Ba$_2$NbO$_6$Tl (R-3, #148), neutral thallium-on-barium antisite defect (Tl$_{Ba}$), pure-element reservoirs, 30-atom supercell by HSE06 hybrid DFT (remark: doubtful: it includes the strain energy of another functional's geometry) => formation energy 6.48 eV
In$_4$La$_3$Mg$_2$ (C2/m, #12), neutral magnesium-on-indium antisite defect (Mg$_{In}$) (3-fold site), pure-element reservoirs, 36-atom supercell by r2SCAN meta-GGA => formation energy 1.14 eV
BaAg10Zn2 (P-1), neutral H interstitial, 26-atom cell, from the pure elements by SG4 (remark: doubtful: it includes the strain energy of another functional's geometry) => formation energy 0.09 eV
CuPPtS$_2$ (Cmc2$_1$, #36), neutral copper-on-platinum antisite defect (Cu$_{Pt}$), pure-element reservoirs, 30-atom supercell by r2SCAN meta-GGA => formation energy 2.27 eV
CoRu$_3$Sc$_4$ (I4/mmm, #139), neutral scandium monovacancy (V$_{Sc}$), pure-element reservoirs, 32-atom supercell by r2SCAN+rVV10+SOC (remark: doubtful: it includes the strain energy of another functional's geometry) => formation energy 5.29 eV
Al$_2$Ta (Pnma, #62), neutral oxygen at an interstitial site (O$_{i}$), 24-atom cell, Ta-rich growth conditions by GGA-PBEsol => formation energy -2.23 eV
TiV$_3$ (Fm-3m, #225), neutral titanium monovacancy (v$_{Ti}$), 32-atom cell, V-rich growth conditions by DFT-LDA (remark: doubtful: it includes the strain energy of another functional's geometry) => formation energy 2.67 eV
Ag$_2$BiK$_4$Sb (Amm2, #38), neutral potassium monovacancy (V$_{K}$) (site 2 of 2), pure-element reservoirs, 32-atom supercell by PET-OMat-S (machine-learned potential) => formation energy 1.04 eV
Ga3AlAs2Sb2 (Pm), neutral As-on-Sb antisite (next to 4 Ga), 32-atom cell, from the pure elements by GGA-PBEsol => formation energy -0.44 eV
BiCa$_5$Ir$_2$ (Fmmm, #69), neutral iridium-on-calcium antisite defect (Ir$_{Ca}$) (14-fold site), pure-element reservoirs, 32-atom supercell by MACE-MPA-0 (machine-learned potential) => formation energy 1.21 eV
MgN$_4$Sc$_2$Sn (Pmm2, #25), neutral tin monovacancy (V$_{Sn}$), pure-element reservoirs, 32-atom supercell by r2SCAN meta-GGA => formation energy 6.72 eV
As$_4$GaIn$_5$Sb$_2$ (Pmm2, #25), neutral indium monovacancy (V$_{In}$) (site 1 of 5), pure-element reservoirs, 24-atom supercell by SevenNet-l3i5 (machine-learned potential) => formation energy 2.29 eV